Computed values

Compound & Symmetry & System & Method & Density of electronic states g(E) within roughly 0.4 eV on either side of the Fermi level [states/eV per atom] \\
\hline
orthorhombic Mo$_2$NbReSe$_8$ & Pmm2, no. 25 & biaxial ε$_∥$ = +3%, (010) plane & DFT (LDA) & 0.438 \\